When adsorbed BCl3 on clean GaAs(110) (coverage 0.74 per nm², intact) is calculated with r²SCAN+rVV10, the shortest interfacial B-As bond, adsorbate B to substrate As is 2.13 Å and the largest adsorption-induced change in B-Cl bond length is 0.161 Å.